single Cr atom adsorbed at the B step edge (triangular microfacet) of Pt(111) | PBEsol | distance to the nearest Pt atom (at the step's foot) 2.45 Å | Bader charge (at the step's foot) 0.95 e | magnitude of its Hirshfeld spin moment (at the step's foot) 3.30 μB